SevenNet-0 (machine-learned potential) run on ZrCo3Al2 in P4/mmm, No. 123 finished: E_f = -0.5 eV per atom
PBEsol run on Lu5C in R-3m finished: E_f = -0.2 eV per atom
HSE06 run on ScHf3N2S2 in P3m1, No. 156 finished: E_f = -1.7 eV per atom
OFR2 run on Zn4S2SeTe in I-42m (remark: doubtful: it includes the strain energy of another functional's geometry) finished: E_f = -0.7 eV per atom